Compound, Space group, Case, Theory, Remark, Result
lead mercury sulfide PbHgS2, "Amm2, no. 38", at 4 GPa, DFT-LDA, -, calculated band gap 0.00 eV
HfZr2S2Se4, "P3m1, no. 156", -, vdW-DF2, -, mean electron effective mass 0.67 electron masses
VSi2C3, "Cmc21, no. 36", "Cmc21 site ordering, fraction of unlike pairs = 33%", MN15-L, -, calculated band gap 0.00 eV
LiCrTe2, P-3m1, -, TASK, -, calculated band gap 0.00 eV
IrCoGe2Si2, "R-3m, no. 166", -, r²SCAN, -, density 8.435 g/cm³; mean distance to the nearest neighbour 2.358 Å; lattice constant a 3.902 Å; lattice constant c 20.27 Å; mean distance from the Co site to its 8 nearest neighbours 2.354 Å
potassium silver carbide KAgC2, "P42/mmc, no. 131", -, r²SCAN, -, shear modulus (Hill average) 12.71 GPa; Young's modulus (Hill average) 33.19 GPa; elastic constant C11 168.9 GPa; elastic constant C12 5.02 GPa; elastic constant C13 6.32 GPa
W-Re-Mo-Sn compound W4ReMo3Sn4, "Amm2, no. 38", +0.75% (100) biaxial strain, r²SCAN, -, volume 18.7 Å³ per atom
PdCoIn4, P4/mmm, -, HSE, -, lowest optical phonon at the zone centre (negative if imaginary) 80.80 cm⁻¹
barium copper hafnium sulfide Ba2Cu2HfS5, "C2/m, no. 12", -, r2SCAN+rVV10, -, formation energy -1.74 eV per atom
yttrium titanium germanide YTiGe, "P4/nmm, no. 129", -, AM05, doubtful: it includes the strain energy of another functional's geometry, formation energy -0.74 eV per atom
Ir-Co-Ru compound Ir12Co2Ru, "I4/m, no. 87", -, GGA-PBEsol, -, density of states within about 0.4 eV of the Fermi level 1.050 states/eV per atom; spin polarisation near the Fermi level -2.34 %; largest spin moment on one atom 1.086 μB
Ca4TeSF4, "Cmmm, no. 65", +1.2% uniaxial deformation along [010], MACE-MPA-0 (machine-learned potential), -, volume 18.6 Å³ per atom
Ba2LaSbO6, Fm-3m, -, GAM, -, calculated band gap 3.88 eV
HfZrPt12In2, I4/mmm, -, r²SCAN, -, volume 16.2 Å³ per atom
thulium indium telluride TmInTe2, "R-3m, no. 166", -, HSEsol, -, largest spin moment on one atom 1.907 μB
Cs2PdTe2, Immm, -, WC, -, hole mass (harmonic mean over directions) 0.611 m_e
BaCaTi2O6, Pmm2, -, GGA-PBEsol, -, calculated band gap 2.16 eV
Y2Ga4ScAlN8, Amm2, -, GGA-PBEsol, -, calculated smallest direct gap 1.926 eV
Sc-Rh-In compound ScRh4In3, "R-3m, no. 166", shear strain of +4.5% between the [1-100] and [0001] directions, HSE, -, energy relative to the unstrained cell 7.522 meV/atom; shear stress 3.299 GPa
calcium technetium fluoride CaTcF6, "R-3, no. 148", -, r²SCAN, "doubtful: the average over energy may be far from the value at the Fermi level itself, and can even change the other way", density of states within about 0.2 eV of the Fermi level 1.922 states/eV per atom
Fe-Ni-Zn compound FeNi9Zn2, "P4/mmm, no. 123", -3% (001) biaxial strain, GGA-PBEsol, -, lattice constant a 3.402 Å; lattice constant c 10.89 Å; density 9.421 g/cm³; mean distance to the nearest neighbour 2.406 Å; shortest distance from Ni to its first shell of neighbours 2.406 Å; longest distance from Ni to its first shell of neighbours 2.522 Å
gallium aluminum arsenide Ga2Al3As5, "Cm, no. 8", -, r²SCAN, doubtful, mean electron effective mass 0.34 electron masses
gold silver bromide AuAgBr5, "C2/m, no. 12", +1.6% (100) biaxial strain, r2SCAN+D3(BJ), -, longest distance from Au to its first shell of neighbours 2.450 Å; strain normal to the (100) plane -1.238 %
MgCd3Zn2Te6, P3m1, -, PET-OMAD-S+D3(BJ) (machine-learned potential), -, bulk modulus 46 GPa
C10H6Br2N2O4, "P-1, no. 2", -, mBEEF, doubtful: it includes the strain energy of another functional's geometry, formation energy -0.31 eV per atom
Mo-Ni-Cu compound MoNi2Cu, "I4/mmm, no. 139", -, r²SCAN, -, formation energy 0.11 eV per atom
Ag2B2SSe3, "C2, no. 5", "C2 site ordering, fraction of unlike pairs = 33%", PET-OMat-S (machine-learned potential), -, bulk modulus 76 GPa
SbInPAs, R3m, -, OFR2, -, density of states within about 0.2 eV of the Fermi level 0.143 states/eV per atom
calcium nickel iodide Ca2NiI, "P21/m, no. 11", -, PET-OMat-S (machine-learned potential), -, shear modulus (Hill average) 15.36 GPa; Young's modulus (Hill average) 38.62 GPa; Poisson's ratio (Hill average) 0.257; longitudinal speed of sound in a polycrystal 3.479 km/s; transverse speed of sound in a polycrystal 1.989 km/s; elastic Debye temperature 215.6 K
Y-Hg-Al compound Y2HgAl, "P4/mmm, no. 123", using the Y2ZnAl cell parameters, PET-OMat-S (machine-learned potential), -, bulk modulus 81 GPa
Cr2TiZr2N5, R3m, -, MACE-MPA-0 (machine-learned potential), -, lowest optical phonon at the zone centre (negative if imaginary) 85.44 cm⁻¹
Hf5In2N3, R-3m, -, N12, -, density of states within about 0.2 eV of the Fermi level 0.365 states/eV per atom